DFT results

## MgAgPdZn [F-43m]
LDA results
density of states within about 0.2 eV of the Fermi level: 0.327 states/eV per atom
mean Fermi velocity: 10.97 10⁵ m/s

## Ta2CrCo [I4/mmm]
PBEsol+DMFT results
largest lasting moment of a d shell in the paramagnet: 0.705 μB
largest instantaneous moment of a d shell: 1.775 μB
mass enhancement of the quasiparticles: 1.805